With ωB97X-D3(BJ), we obtain for the transition state of the gas-phase protolysis MoHCp(CO)3 + HCOOH → MoH(HCOO)(CO)3 + CpH (along the singlet reaction coordinate) a Mo-C distance (breaking bond) of 2.36 Å, a Mo-C Mayer bond order (breaking bond) of 0.99, a H-O distance (breaking bond) of 1.31 Å, a H-O Mayer bond order (breaking bond) of 0.37, a Mo-O distance (forming bond) of 2.21 Å and a Mo-O Mayer bond order (forming bond) of 0.42.